First-principles data

Within GGA-PBE, orthorhombic ordered TiVSi$_{0.5}$Ge$_{1.5}$ (space group Fmm2, orthorhombic) (remark: doubtful: it includes the strain energy of another functional's geometry) is found to have an energy of mixing from TiVGe2 and TiVSi2 in the Pmm2 structure of 7.229 meV/atom.